Formula, Space group, Functional, Result
orthorhombic CdI3K, "Pnma, no. 62", HSE06, computed minimum direct band gap 3.31 eV; ρ 4.55 g/cc; energy relative to the most stable decomposition products 31 meV atom⁻¹
Ag2CdGeTe2S2, C2, HSE06, computed minimum direct band gap 1.04 eV
tetragonal Ge2Nb3, "P4/mbm, no. 127", PBEsol, volume 16.4 Å^3/atom
Y2TlPb3, Cmmm, r²SCAN, magnetic moment 0.00 μB per atom